Simulation summary

formula & system & functional & remark & change in the cell's dipole moment on adsorption (positive if its positive end points outward) [e Å] & zero-point correction to the adsorption energy [eV] & harmonic entropy of adsorption (250 °C, 1 bar) [J/(mol K)] \\
\hline
amorphous SiO2 with 4.1×10¹⁴ OH/cm² & benzotriazole adsorbed, 1.45 nm² of surface per supercell & r²SCAN+rVV10 & one patch of a glass that a learned potential made; the slab has a lower form & -0.27 & 0.08 & -203 \\
amorphous Si3N4 surface with 4.3 NH2 nm⁻² and 4.3 NH nm⁻² & tetrakis(dimethylamido)molybdenum adsorbed, 1.16 nm² of surface per supercell & r²SCAN+rVV10 & one patch of a glass that a learned potential made; the reference surface relaxed to a lower form; the slab has a lower form & 0.03 & 0.03 & -204 \\